ordered Ta₀.₆₂₅Nb₀.₃₇₅C [P4/mmm, #123], neutral point defect Vac_Nb (site 1 of 2), supercell size: 32 atoms, reference: pure elements | r2SCAN (remark: doubtful) | formation energy: 4.0 eV
ordered MgGa₀.₅Al₁.₅O₄ [R3m, #160], neutral point defect Al_Mg (4-fold site), supercell size: 56 atoms, reference: pure elements | r2SCAN+rVV10 (remark: doubtful: it includes the strain energy of another functional's geometry) | formation energy: 1.1 eV
Ir₇Ti₄Ge₆ [Im3̄m, #229], neutral point defect Ge_Ti, supercell size: 34 atoms, reference: pure elements | PBEsol | formation energy: 2.7 eV
Ba4Cu3O6Se [Im-3m], neutral Se-on-Cu antisite, 28-atom cell, from the pure elements | LDA | formation energy: 0.8 eV
Sn₂Ag₂Mg₂Sr [R3̄m, #166], neutral point defect Sr_Mg, supercell size: 28 atoms, reference: pure elements | SevenNet-l3i5 (machine-learned potential) | formation energy: 0.2 eV
ordered Sc₀.₈₇₅Al₀.₁₂₅N [Pmmm, #47], neutral point defect Vac_N (site 4 of 4), supercell size: 32 atoms, reference: pure elements | PBEsol | formation energy: 3.3 eV
VCoS₃ [P2₁/m, #11], neutral point defect Va_S (4-fold site), supercell size: 30 atoms, reference: pure elements | r2SCAN+rVV10 (remark: doubtful) | formation energy: 1.9 eV
GaAuBa₃ [Fmmm, #69], neutral point defect Vac_Ga, supercell size: 30 atoms, reference: pure elements | HSE06 (remark: doubtful: it includes the strain energy of another functional's geometry) | formation energy: 1.7 eV
In₃AgAs₂S₂ [P4̄m2, #115], neutral point defect Vac_S, supercell size: 32 atoms, reference: pure elements | HSE06 (remark: doubtful: it includes the strain energy of another functional's geometry) | formation energy: 2.5 eV
Pt2NiAl3 [R3m], neutral Pt vacancy (next to 5 Al and 3 Ni), 24-atom cell, from the pure elements | HSE06 (remark: doubtful: it includes the strain energy of another functional's geometry) | formation energy: 2.7 eV
ordered Sn₀.₂Ge₀.₈S₀.₂Se₀.₈ [Cm, #8], neutral point defect Vac_Se (site 4 of 4), supercell size: 30 atoms, reference: pure elements | r2SCAN (remark: doubtful: it relaxed to a cell whose proportions differ from the given one's by over 8%) | formation energy: 1.9 eV
PtRb₃O₄ [I4/mmm, #139], neutral point defect Vac_O, supercell size: 32 atoms, reference: pure elements | r2SCAN | formation energy: 0.5 eV